Simulation summary

Calculations on Co3Ag3Sb4 in I-43d with r²SCAN+rVV10 yield a maximum atomic magnetic moment μ_max of 0.90 μ_B, a μ0M of 0.17 T, an absolute value of the spin polarization at EF of 24 % and an energy advantage of parallel spin alignment over the best alternative arrangement of 9 meV per magnetic atom.

With r2SCAN, we obtain for La8MgCo6 in R-3 an average volume per atom of 26.2 Å^3/atom.